r2SCAN predicts that Al1 Bi1 O3 (#33) (nonmagnetic calculation) has a formation energy of -2.24 eV per atom.
r²SCAN+rVV10 gives In2Sn2S5 (C2/m) a formation energy of -0.61 eV per atom.
r²SCAN+U predicts that O4 Tc1 Ti1 (#12) has a formation energy of -2.52 eV per atom.
r2SCAN predicts that LaYIrO5 (C2/m) has a formation energy of -2.67 eV per atom.
r²SCAN+rVV10 gives Al1 Bi1 Si2 (#160) a formation energy of 0.23 eV per atom.
r²SCAN+rVV10 gives Ir2 O7 Si1 (#4) a formation energy of -1.39 eV per atom.
r2SCAN predicts that B1 Mn4 Si1 (#156) has a formation energy of -0.06 eV per atom.
r²SCAN+rVV10 predicts that Sn2Ge2Sb5 (P6/mmm) has a formation energy of 0.24 eV per atom.
r2SCAN gives Al3 Co2 Si1 (#129) a formation energy of -0.24 eV per atom.
r2SCAN gives La2AlCr2N5 (P-1) a formation energy of -1.16 eV per atom.
r²SCAN+rVV10 predicts that In2 Si1 Te5 (#84) has a formation energy of -0.27 eV per atom.
r2SCAN gives Hf5 Nb3 (#59) a formation energy of 0.06 eV per atom.
r2SCAN predicts that FeCoAg2 (I4/mmm) has a formation energy of 0.40 eV per atom.
r²SCAN+U predicts that Al2 B4 Mn4 O12 Po1 (#121) has a formation energy of -2.48 eV per atom.
r2SCAN predicts that FePtIrTe5 (P3m1) has a formation energy of -0.27 eV per atom.
r2SCAN gives Ba5Zr2P3 (P3m1) a formation energy of -0.86 eV per atom.
r²SCAN+rVV10 gives Hf1 O5 Sn3 (#107) a formation energy of -2.06 eV per atom.
r2SCAN gives NiZrWN4 (P2/c) a formation energy of -0.69 eV per atom.
r2SCAN predicts that Mg2MnWN4 (Pmma) has a formation energy of -0.82 eV per atom.
r²SCAN+rVV10 predicts that Bi3GaTe6 (P21/c) has a formation energy of -0.29 eV per atom.
r2SCAN gives F6 H1 Li1 Ti1 (#1) a formation energy of -3.10 eV per atom.
r2SCAN gives Co2 Ga1 (#139) a formation energy of -0.07 eV per atom.
r2SCAN predicts that Co1 Ni5 Si3 (#38) has a formation energy of -0.47 eV per atom.
r2SCAN gives Co1 Pd6 Pt1 Si4 (#189) a formation energy of -0.60 eV per atom.
r²SCAN+rVV10 predicts that As4 Hg1 Zn1 (#22) has a formation energy of -0.04 eV per atom.
r²SCAN+rVV10 gives Al1 In1 N4 Sn3 (#6) a formation energy of -0.34 eV per atom.
r²SCAN+U predicts that Mn2 Mo1 O6 (#2) has a formation energy of -1.97 eV per atom.
r²SCAN+rVV10 gives arsenic (#166) a formation energy of 0.01 eV per atom. In the lab, As (yellow) shows a formation enthalpy of 3.53 kcal/mol, or 0.153 eV/atom (298 K, relative to gray As).
r²SCAN+rVV10 predicts that Ge1 Mn1 Te2 (#31) has a formation energy of -0.28 eV per atom.
r²SCAN+rVV10 predicts that Mg1 Mn1 Se6 Ta2 (#2) has a formation energy of -0.99 eV per atom.
vdW-DF3-opt2 predicts that Ge2 Sb1 Te2 (#166) has a formation energy of -0.06 eV per atom.
r2SCAN gives NaLi3Mo2Tc2O12 (Pn-3) a formation energy of -2.04 eV per atom.